Crystal; Space group; Case; Theory; Remark; Mean electron effective mass [m_e]
CaTiGe2O7; C2; -; r2SCAN; doubtful; 2.84
CaOF; C2/m; -; mBEEF; -; 1.42
La2ZrN2Se2; I4/mmm; -; MGGAC; doubtful; 0.33
SiN2; Pa-3; +2.4% biaxial strain in the (001) plane, other dimensions held; optB86b-vdW; -; 0.63
BaLuCuS2Se; Cmcm; on the lattice of BaLaCuS2Se; PBEsol; -; 0.58
C18H10Cl2; P-1; -; rVV10; doubtful: the cell isn't fully relaxed; 4.22
Pb5SnS3Te3; P3m1; -; r2SCAN; doubtful; 0.28
Ga2ScB3N6; P-62m; -; SCAN; doubtful: the result may owe much to the strain of another method's geometry; 0.41
C11H20N2O3; P1; -; HSE06+D3(BJ); -; 2.92
NaBiHf2O6; C2/m; -; r2SCAN; -; 1.51
C29H23OP; Cc; at 2 GPa; rVV10; doubtful; 4.53
MgHg2Zn3Te6; Pmm2; external pressure of 3 GPa; PBEsol; -; 0.07
PbSbSe2I; C2/m; -; PBEsol; -; 0.23
Pb2HfSnO6; P4/mmm; -; MGGAC; -; 0.29
K3AlF6; I4/mmm; -; PBEsol; -; 0.58
Na2Ge4O9; Pca21; -; vdW-DF-cx; -; 0.38
C10H4F2O2Te; Pnma; -; LDA; -; 2.67
ordered In0.25Sc0.25Al0.5N; I-4m2; -; v2-sregTM; -; 0.51
In3Ga4P6As; R3m; biaxially strained by +3% in the (0001) plane, cell otherwise fixed; r2SCAN; -; 0.08
PbCdSnS3; P3m1; -; PBEsol; doubtful; 0.26
Ag4CuCl5; R3m; +0.8% biaxial strain in the (0001) plane; GFN1-xTB (tight binding); -; 0.81
Lu3AlO6; Cmc21; biaxially strained by +3.6% in the (100) plane, cell otherwise fixed; r2SCAN; -; 0.37
Si3TeO8; C2; -; r2SCAN; -; 1.54
BaSrZr3O8; Cm; -; BLYP; -; 1.74